Q: What does a mean-field microkinetic model on optB88-vdW//rev-vdW-DF2 (worse than guessing on published processes) give for thermal ALD of Ir on Ir(111) from Ir(acac)(CO)2, then AlH3(N(CH3)3) (doses: 10 Pa for 2 s then 100 Pa for 10 s, with 5 s purges, acac: acetylacetonate) (remark: this model missed its lab check; the model has no sink for the precursor's carbon, so any that stays limits growth; the cycles deposit an excess of the co-reactant's metal, with solid AlN favoured; the co-reactant alone keeps depositing its own metal)?
A: The net Ir loading per cycle at T = 200 °C is 0.10 atoms/nm².

Q: What does DFT-r2SCAN give for a Ga atom (neighbours O at 1.82, 1.83, 1.84 and 1.96 Å; nearest metal Ga at 2.79 Å; 2.94 Å from the defect) at interstitial H (charge 0; as unbonded H; nearest metals Ga at 2.4 Å, Ga at 2.7 Å, Ga at 2.8 Å, Ga at 2.9 Å and Ga at 3.0 Å) in amorphous-phase Ga2O3 (remark: a learned potential made the glass; this form is never the stable one in HSE06)?
A: The s-orbital spin population in the atom's PAW sphere is -0.001 electrons, the α minus β p-electron population in the atom's PAW sphere is -0.001 electrons and the net spin of d character in the atom's projector augmented-wave sphere is 0.000 electrons.

Q: What does optB88-vdW//rev-vdW-DF2 give for SiI2 adsorbed on (100)-oriented, Co/Si-terminated CoSi after prior adsorption of 7.7 O atoms per nm² (cell cross-section 1.17 nm^2) (remark: the same calculation in rev-vdW-DF2 missed its lab check on clean surfaces; the surface itself rearranges; the layer rearranges into a higher form than its reference, and a lower one may exist; an adsorbed state may be short-lived; the layer has a lower arrangement that the search missed)?
A: The coverage-induced change in adsorption energy from the clean surface (positive if weaker) is 0.30 eV.

Task: estimate the r2SCAN+rVV10 result for an isolated slab with 6 metal-atom layers built from bulk non-polar Pbcn Hf0.5Zr0.5O2 in the (100) orientation (bare slab biaxially strained by -1.5%, Hf and Zr on alternating cation planes, indices based on a 4.9 × 5.7 × 5.2 Å unit cell) (remark: not checked against measurements; it may have no barrier to the lower form; only metastable).
Answer: effective coordination number (ECN) in cation layer 1, counting from the face with higher E_vac 4.5, effective coordination number (ECN) in cation layer 2, counting from the face with higher E_vac 5.5, effective coordination number (ECN) in cation layer 3, counting from the face with higher E_vac 5.7, effective coordination number (ECN) in cation layer 4, counting from the face with higher E_vac 5.8, effective coordination number (ECN) in cation layer 5, counting from the face with higher E_vac 6.3 and effective coordination number (ECN) in cation layer 6, counting from the face with higher E_vac 4.7

Task: estimate the r2SCAN with semicore states result for an O atom (bonded to 1 In, 2 Ga and 1 Zn at 1.85 to 2.50 Å) in amorphous InGaZnO4 with a low mass density of 5.53 g cm⁻³ (pristine structure from quench run 8) (remark: such values missed their lab check; a learned potential made the glass).
Answer: C_Q (e²qQ/h) of ¹⁷O 2.75 MHz

Q: What does r2SCAN+rVV10 give for the reaction HCl(g) → Cl(surface) + 1/2 H2(g) on initially clean InP(110) after adsorption of 12.2 Cl atoms per nm² (1.47 nm^2 surface supercell) (remark: this method missed its lab check on metals; a rebuilt layer, which a real surface needn't reach)?
A: The ΔEr averaged over coverage from 0 to this value is -0.80 eV.

Q: What does rev-vdW-DF2 give for H2 adsorbed on Ru(0001) with a precoverage of 2.0 CH2CHCHCH2 nm⁻² (cell cross-section 1.02 nm^2) (remark: an adsorbed state may be short-lived)?
A: The net Bader charge of the adsorbate is -0.10 e, the adsorption-induced work function change is -0.10 eV and the ω_max of the adsorbate (harmonic) is 2057 cm-1.

Q: What does optB88-vdW//rev-vdW-DF2 give for the surface reaction RhH* → Rh* + H* on the Si-terminated MnP-type RhSi(011) surface (axes b < a < c) (remark: the same calculation in rev-vdW-DF2 missed its lab check)?
A: The activation energy (Ea) relative to the adsorbed reactant state is 0.59 eV.

Q: What does RPBE + transition-state theory with r2SCAN vibrations give for an adatom of silicon on the CuAl2-type Hf2Si(101) surface terminated by both Hf and Si atoms (bulk-terminated, minimum-surface-energy termination) (remark: the same calculation in r2SCAN missed its lab check on pure metals' adatoms; this ideal face wouldn't be stable in equilibrium)?
A: The log10 of the defect diffusion coefficient along [-1-11] in cm²/s at 300 °C is -21.9.

Q: What does HSE06 ΔSCF on r2SCAN+rVV10 geometries give for an N atom (in C8H25N4Zr; bonded to 2 C and Zr; one of 3 alike) of reacted Zr(NMe2)4 (turned into C8H25N4Zr (with H from the slab, on O)) on (0001)-oriented crystalline SiO2 (α-quartz) with 9.7 geminal surface hydroxyls per nm² (θ = 0.70 nm⁻²) (remark: not checked against measurements; other products may be lower)?
A: The N 1s binding energy shift with respect to N bound to 2 C and one Zr in gas-phase TDMAZr is -0.24 eV.

Q: What does CCSD(T)//ωB97X-D3(BJ) give for the splitting of a free CoHF molecule into neutral CoH and F fragments (remark: not checked against measurements; spin-contaminated)?
A: The bond dissociation energy (BDE) at 0 K is 5.19 eV.

Task: estimate the DFT-r2SCAN result for a Zn atom (bonded to 4 O; to 5 O without the defect; 3.67 Å from the defect) at interstitial H (charge -1; as a hydroxyl; nearest metals Zn at 2.4 Å, Ga at 2.6 Å, Ga at 2.7 Å, Zn at 3.0 Å and Ga at 3.0 Å) in amorphous In-Ga-Zn oxide (In:Ga:Zn = 1:1:2) (remark: such values missed their lab check; a learned potential made the glass; metals trap two of the electrons, and in HSE06 such forms are almost never as stable as charge +1).
Answer: ⁶⁷Zn quadrupolar coupling constant C_Q -29.4 MHz and quadrupole asymmetry parameter η 0.60

Task: estimate the DFT-HSE06 result for a Ge dangling bond (backed by two Si and one Ge) with added H near the interface of SiO2 on relaxed Si0.75Ge0.25(001) (depth in Si0.75Ge0.25 = 0.9 Å, relative to interface 1) (remark: one site in one model; shallow levels aren't counted; a lower structure may be missing).
Answer: q (E_VBM ≤ EF ≤ E_CBM, Si0.75Ge0.25) 0.00 e

Q: What does r2SCAN with HSE06 band edges give for a substitutional hydrogen impurity at the oxygen site in ferroelectric orthorhombic HfO2 (Wyckoff 4a site, coordinated by 4 Hf and 3 O, mean neighbour distance 2.33 Å) (remark: the carriers may be the host's own; such peaks were too low in GaN; this method missed its lab check on levels)?
A: The luminescence peak if a centre of charge -1 captures a hole radiatively is 3.35 eV.

Q: What does r2SCAN+rVV10 give for HfCl4 adsorption on clean P4_2/mnm SnO2(110) (associative (non-dissociative) adsorption at 0.78 nm⁻²) (remark: partly dissociated, with a bond stretched by over 18%; at best metastable, as a reacted form is lower in r2SCAN+rVV10)?
A: The shortest bond from adsorbate Cl to surface Sn is 2.47 Å, the shortest bond from adsorbate Hf to surface O is 2.08 Å and the largest change in Hf-Cl bond length on adsorption is 0.431 Å.

Q: What does CCSD(T)//ωB97X-D3(BJ) give for the splitting of a free Ge(O)H molecule into neutral GeO and H fragments (remark: not checked against measurements)?
A: The bond dissociation energy (BDE) at 0 K is 0.57 eV.